- La2SbSe [R-3m]: r²SCAN average DOS within approximately ±0.4 eV of the Fermi level 0.446 states/eV per atom
- CdSnAs$_2$ [Ama2]: GGA-PBEsol average DOS within approximately ±0.4 eV of the Fermi level 0.136 states/eV per atom
- Ag$_2$CuNTe$_4$ [I-42m]: r²SCAN average DOS within approximately ±0.4 eV of the Fermi level 0.621 states/eV per atom, total-energy difference E − E(ordered I-4) 62.08 meV per atom
- Nb$_{16}$CuPt [Cmmm]: r2SCAN+D3(BJ) average DOS within approximately ±0.4 eV of the Fermi level 0.913 states/eV per atom